First-principles data

formula  space group  case  method  result  measured
As1 In1  Pnnm  -  r2SCAN+rVV10  formation energy -0.29 eV/atom  As1 In1 (F-43m): formation enthalpy -58.6 kJ/mol (298 K)
AlB2-type MgB2  -  -  DFT-PBEsol  bulk modulus 152 GPa  bulk modulus 151 GPa
FeSi-type ZrSb  -  -  DFT-r2SCAN  formation energy -0.81 eV/atom  -
Hf1 N1 Zr4  C2/c  (111) face  DFT-r2SCAN  work function 3.57 eV  -
Al2 Mg1 Te4  I-4  temperature: 300, carriers: electrons, doping: 19  DFT-r2SCAN  ratio of the best axis's peak power factor with electrons at 300 K by AMSET to the worst axis's at that doping 1.1; peak figure of merit with electrons at 300 K for an assumed lattice 0.30; electrons' deformation potential 1.6 eV; electronic permittivity, as AMSET was given it 6.3  -
Cr1 O6 Ta1 Ti1  P42nm  -  DFT-r2SCAN  volume 10.7 Å³/atom  -
gahnite (ZnAl2O4)  -  -  G₀W₀@r2SCAN (with r2SCAN's spin-orbit coupling added)  theoretical least direct gap by G0W0 with spin-orbit coupling 7.22 eV; theoretical excess of the least direct gap over the band gap by G0W0 with spin-orbit coupling 0.02 eV  -
Zn2VO4  Imma  -  Meep, on r2SCAN+rVV10 with the gap of HSE06  wire-grid extinction ratio at 365 nm 1.6 dB; wire-grid transmittance at 365 nm 92 %  -